DFT results

Formula; Space group; Case; Functional; Remark; Result
HfMnIrRh; #216; neutral point defect Mn_Rh, 32-atom cell; DFT (r2SCAN); -; "density of states within about 0.4 eV of the Fermi level 0.413 states/eV per atom; spin polarisation near the Fermi level 2.73 %; net spin moment of the cell 43.81 μB; largest spin moment on one atom 4.169 μB"
Ta4W3Mo4; #12; (110) slab, 13.3 Å film; DFT-PBEsol; -; surface energy 3.31 J/m2
MnRhCoZn; F-43m; (110) surface, 6.1 Å film; DFT (LDA); -; "density of states within about 0.2 eV of the Fermi level 1.154 states/eV per atom; spin polarisation near the Fermi level 36.38 %; largest spin moment on one atom 3.289 μB"
Ti2MoSb; #123; (110) slab, 12.0 Å film; DFT-PBEsol; -; surface energy 1.43 J/m2
As2OS2; #1; -; r²SCAN+D3(BJ); -; formation energy -0.53 eV/atom
MgYCu4; #216; neutral point defect Cu_Y, 24-atom cell; DFT (r2SCAN); -; "mean outward shift of the defect site's first shell of neighbours -0.098 Å; largest shift of a host atom 0.286 Å"
SrFeCr2O8; P-3; F substituting for O (1-fold site), 1 in 24; DFT-PBEsol; doubtful; "density of states within about 0.4 eV of the Fermi level 0.259 states/eV per atom; spin polarisation near the Fermi level -96.21 %; net spin moment of the cell 11 μB; largest spin moment on one atom 3.354 μB"
Hf2Se3; #15; (010) slab, 16.7 Å film; hybrid DFT (HSE06); -; calculated band gap 0.00 eV
Cu2AlTeSe2; #36; (110) slab, 11.9 Å film; DFT (r2SCAN); -; surface energy 0.44 J/m2
Ti2Fe3Pt4; C2/m; -; DFT-PBEsol; -; volume 13.8 Å³/atom
thortveitite-type In2Si2O7; -; point defect Fe_Si, 1 in 8; r²SCAN+rVV10; -; substitution energy 6.31 eV
Au3InSnBi; #146; neutral point defect Bi_i, 24-atom cell; DFT-PBEsol; doubtful: the cells may differ in a second way, such as a distortion that only some of them made, so their differences needn't come from the stated change; density of states within about 0.4 eV of the Fermi level 0.392 states/eV per atom
Mg4Zn4TeSSe6; #8; -; DFT-PBEsol; -; "mean distance from S to its 4 nearest neighbours 2.411 Å; mean distance from Te to its 4 nearest neighbours 2.649 Å"
Ta5Mo4Ni; #123; (110) slab, 4.5 Å film; BEEF-vdW; doubtful: it includes the strain energy of another functional's geometry; surface energy 2.69 J/m2
Fe9AlGa2; #164; -; HSE03; -; calculated band gap 0.00 eV
MgSn5Te6; C2/m; Ga substituting for Sn (site 2 of 3), 1 in 15; PET-MAD-S 1.6 (machine-learned potential); -; substitution energy 0.19 eV